Calculated properties

We ran r²SCAN on HSE06 geometries on the point defect Mn(Si) in 4H-SiC (space group P6_3mc, No. 186) (4H polytype, charge 0, spin 3/2, on the hexagonal site of Si, about C3v symmetry, nucleus: Mn with 4 C at 1.96 to 2.00 Å, part of the defect and with the most spin) (remark: transition-metal guests' couplings missed their lab check; may be spin-contaminated; the orbital term is left out, and may be large) and found that its isotropic hyperfine constant a of ⁵⁵Mn is -33.4 MHz and its ⁵⁵Mn anisotropic hyperfine coupling b (A∥ = a + 2b) is 29.6 MHz.